We ran PBEsol on AlNSc2Zr (P4/mmm) and found that its volume is 16.8 Å³ per atom.